First-principles data

SiO₂ in the amorphous state, reaction Si-O + H2S → Si-SH + H-O of one molecule with one Si-O bond, at one 1.62 Å bond picked as typical, with the attacked Si bonded to 4 O, and the leaving O to 2 Si at an angle of 128° to the bond / r2SCAN+rVV10 (remark: barely checked against measurements; a learned potential made the glass; probably about 0.2 eV too low, to judge by coupled cluster on molecules) / transition-state energy relative to the gas-phase molecule and pristine glass: 1.92 eV / E_a (from the molecule's lowest state next to the bond): 1.45 eV